Simulation summary

We ran DFT (r2SCAN) on C in Si(001) under −4% strain exposed to I at Δμ_I = −0.35 eV and found that its surface energy γ is 0.804 J m⁻², its average surface stress τ_avg is -0.669 N/m, its distance in chemical potential to a phase boundary is 0.49 eV and its segregation energy E_seg is -0.310 eV.